Crystal	System	Functional	Remark	Result
O vacancy near the amorphous Al2O3/amorphous In3GaZn2O8 interface	d = 6.8 Å from interface 1 into a-In3GaZn2O8, first shell 1 Ga / 1 In / 2 Zn	r²SCAN	one site in one model; one charge is only metastable; the glass itself may hold the carrier; includes a wider rearrangement of the stack; not converged with the cell's size; the same calculation in HSE06 missed its lab check	transition level above valence band of amorphous In3GaZn2O8 (+1/0) 1.35 eV
O vacancy next to 2 substitutional N on 2 neighboring O sites, near the interface of amorphous HfO2 on amorphous In3GaZn2O8	0.1 angstroms inside the HfO2 (amorphous) from interface 1	HSE	one site in one model; one charge is only metastable; the glass itself may hold the carrier; the defect moves or rebonds away from this site; a nearby site is lower; a lower state of another sort isn't counted; includes a wider rearrangement of the stack; this method missed its lab check	transition level above valence band of amorphous In3GaZn2O8 (+3/+2) 2.44 eV